* monoclinic HfO2 in P21/c, monoclinic, defect pair of an O vacancy and a Lu atom occupying a Hf lattice site, charge 0, spin 1/2, on the O site with 3 Hf at a mean 2.08 Å, about C1 symmetry, nucleus: O with 3 Hf at 2.04 to 2.17 Å, 3.73 Å from the atom with the most spin: HSE isotropic ¹⁷O hyperfine constant A_iso -8.70 MHz, ¹⁷O anisotropic hfi parameter (A∥ − a)/2 -1.57 MHz, ¹⁷O quadrupolar coupling constant CQ 1.17 MHz, quadrupole asymmetry parameter 0.68, Voronoi spin population of the atom 0.037 electrons, spin-up minus spin-down s occupation in the atom's PAW sphere 0.001 electrons
* monoclinic ZrO2 in P21/c, Mg on Zr's site next to Ti on Zr's site, charge -1, spin 1/2, about C1 symmetry, nucleus: O with 3 Zr at 2.03 to 2.18 Å, 2.93 Å from the atom with the most spin: PBEsol on HSE06 geometries (remark: this charge is never the stable one) isotropic ¹⁷O hyperfine constant A_iso -2.33 MHz, ¹⁷O anisotropic hfi parameter (A∥ − a)/2 -6.27 MHz, ¹⁷O quadrupolar coupling constant CQ -0.89 MHz, Voronoi spin population of the atom 0.039 electrons